Simulation summary

Formula & Space group & Case & Theory & Band gap of the bands used, in HSE06 with spin-orbit coupling [eV] \\
\hline
In$_{2}$Ga$_{4}$O$_{9}$ & P$\bar{3}$c1 & - & r2SCAN's bands fitted to HSE06's (with spin-orbit coupling) & 3.71 \\
CaAg$_{2}$Te$_{2}$ & P$\bar{3}$m1 & - & r2SCAN's bands fitted to HSE06's (with spin-orbit coupling) & 1.52 \\
AcAs & Fm$\bar{3}$m & - & r2SCAN's bands fitted to HSE06's (with spin-orbit coupling) & 0.27 \\
Cu$_{2}$ZrSe$_{3}$ & C2/m & - & r2SCAN's bands fitted to HSE06's (with spin-orbit coupling) & 0.95 \\
ordered Mg$_{0.5}$Cd$_{0.5}$SnP$_{2}$ & I$\bar{4}$ & - & r2SCAN's bands fitted to HSE06's (with spin-orbit coupling) & 1.71 \\
ordered InAs$_{0.5}$P$_{0.5}$ & I$\bar{4}$2d & - & r2SCAN's bands fitted to HSE06's (with spin-orbit coupling) & 1.06 \\
SiS & Cmc2$_{1}$ & - & r2SCAN's bands fitted to HSE06's (with spin-orbit coupling) & 0.83 \\
tetragonal CaWO$_{4}$ & - & - & r2SCAN's bands fitted to HSE06's (with spin-orbit coupling) & 5.65 \\
AgInS$_{2}$ & Pna2$_{1}$ & temperature: 600, bands: hse06, carriers: electrons, doping: 19 & r2SCAN's bands fitted to HSE06's (with spin-orbit coupling) & 1.61 \\
SrPdTeO6 & P-31c & temperature: 600, bands: hse06, carriers: electrons, doping: 19 & r2SCAN's bands fitted to HSE06's (with spin-orbit coupling) & 3.54 \\
GaAlAsP & R3m & temperature: 600, bands: hse06, carriers: holes, doping: 19 & r2SCAN's bands fitted to HSE06's (with spin-orbit coupling) & 1.83 \\
Mg2HgCdS4 & I-42m & - & r2SCAN's bands fitted to HSE06's (with spin-orbit coupling) & 2.58 \\
CuGa$_{2}$AsTe$_{2}$ & I$\bar{4}$m2 & - & r2SCAN's bands fitted to HSE06's (with spin-orbit coupling) & 0.76 \\
CsGaS$_{2}$-mC16 & - & - & r2SCAN's bands fitted to HSE06's (with spin-orbit coupling) & 4.41 \\
Ga$_{4}$SnSb$_{2}$Se & I$\bar{4}$2m & - & r2SCAN's bands fitted to HSE06's (with spin-orbit coupling) & 0.58 \\
Ag$_{2}$ZnSiTe$_{4}$ & I$\bar{4}$ & - & r2SCAN's bands fitted to HSE06's (with spin-orbit coupling) & 1.37 \\
ScGaS$_{3}$ & Cmc2$_{1}$ & - & r2SCAN's bands fitted to HSE06's (with spin-orbit coupling) & 2.55 \\
CdI2-type MgBr2 & P-3m1 & - & r2SCAN's bands fitted to HSE06's (with spin-orbit coupling) & 5.50 \\
Zn$_{2}$GeS$_{4}$ & I$\bar{4}$2m & - & r2SCAN's bands fitted to HSE06's (with spin-orbit coupling) & 3.59 \\
Sr$_{3}$GeBr$_{2}$ & Immm & - & r2SCAN's bands fitted to HSE06's (with spin-orbit coupling) & 0.47 \\
ordered CuIn$_{0.5}$Al$_{0.5}$SeS & C2 & - & r2SCAN's bands fitted to HSE06's (with spin-orbit coupling) & 1.76 \\
Zn3TeSe2 & Cc & - & r2SCAN's bands fitted to HSE06's (with spin-orbit coupling) & 2.09 \\
ZnBe$_{3}$Te$_{4}$ & P$\bar{4}$3m & - & r2SCAN's bands fitted to HSE06's (with spin-orbit coupling) & 2.38 \\
BaAgTeF & P4/nmm & - & r2SCAN's bands fitted to HSE06's (with spin-orbit coupling) & 2.27 \\
B4 MgSe & - & - & r2SCAN's bands fitted to HSE06's (with spin-orbit coupling) & 3.58 \\
In$_{4}$Sb$_{2}$S$_{9}$ & P$\bar{3}$c1 & - & r2SCAN's bands fitted to HSE06's (with spin-orbit coupling) & 1.42 \\
Hg(OH)F & P2$_{1}$2$_{1}$2$_{1}$ & - & r2SCAN's bands fitted to HSE06's (with spin-orbit coupling) & 3.12 \\
sulvanite-type Cu$_{3}$TaS$_{4}$ & - & - & r2SCAN's bands fitted to HSE06's (with spin-orbit coupling) & 2.89 \\
Cu1 Li1 O6 V2 & R3 & temperature: 300, bands: hse06, carriers: electrons, doping: 19 & r2SCAN's bands fitted to HSE06's (with spin-orbit coupling) & 1.70 \\
ordered CdTe$_{0.8}$S$_{0.2}$ & I$\bar{4}$ & temperature: 600, bands: hse06, carriers: electrons, doping: 19 & r2SCAN's bands fitted to HSE06's (with spin-orbit coupling) & 1.28 \\
SbAsTe$_{3}$ & C2/m & temperature: 900, bands: hse06, carriers: holes, doping: 19 & r2SCAN's bands fitted to HSE06's (with spin-orbit coupling) & 0.35 \\
ordered BeSn$_{0.5}$Si$_{0.5}$P$_{2}$ & I$\bar{4}$ & - & r2SCAN's bands fitted to HSE06's (with spin-orbit coupling) & 1.60 \\